DFT results

Neutral B in an interstitial position (B_i) in cobalt palladium telluride CoPdTe4 (No. 10) ((001) biaxial strain ε = -1.6% ({10-10} in hexagonal indices), 24-atom cell, elemental reference states) was studied in LDA, where its E_f equals 2.22 eV.